DFT results

[r2SCAN meta-GGA] yttrium at the Σ13 (510)[001] symmetric tilt boundary of body-centered cubic Mo, on the most open Mo site of the GB, 1 solute/0.76 nm² (remark: this method missed its lab check): segregation energy from a substitutional site in bulk Mo (negative if bound) = -2.25 eV